r2SCAN gives Ce_Mg-doped MgZnO2 (Pmc21) at 12.5% site fraction, 2.6×10²¹ Ce/cm³ (ordered alloy, neutral dopants in a periodic supercell, undoped r2SCAN lattice parameters, without SOC) (remark: not checked against measurements) a mean energy of the second-lowest majority-spin Ce f level in the conduction band (above the valence band edge) of 5.20 eV, a bottom of the second-lowest majority-spin Ce f level in the conduction band (above the valence band edge) of 4.61 eV, a top of the second-lowest majority-spin Ce f level in the conduction band (above the valence band edge) of 6.17 eV, a filling of the second-lowest majority-spin Ce f level in the conduction band of 0.0 % and a share on Ce of the second-lowest majority-spin Ce f level in the conduction band of 87 %.